Calculated properties

Q: What does DFT (r2SCAN) give for N occupying the oxygen site in a-In<sub>2</sub>O<sub>3</sub> (O site, pre-defect bonds to In of 2.02/2.10/2.16 Å, E<sub>F</sub> = E<sub>C</sub>, vs. ½N<sub>2</sub> and ½O<sub>2</sub>) (remark: a learned potential made the glass; not checked against measurements, and a related check on crystals missed; one site in one model)?
A: The E<sub>f</sub> (q = +1) is 4.98 eV.

Task: estimate the HSE06-D3(BJ)//r²SCAN+rVV10 result for the reaction triazole → C2H2N3* + H* (by N-H scission, opening one of the surface's Si-O bonds; triazole = 1,2,4-triazole) on a-SiO<sub>2</sub> slab with 4.1 surface OH per nm² (1.45 nm² of surface per supercell) (remark: r2SCAN+rVV10 missed its lab check on barriers; one patch of a glass that a learned potential made; the slab has a lower form).
Answer: activation barrier relative to the adsorbed state 1.55 eV and ΔE<sub>TS</sub> (vs. separated reactants) 0.32 eV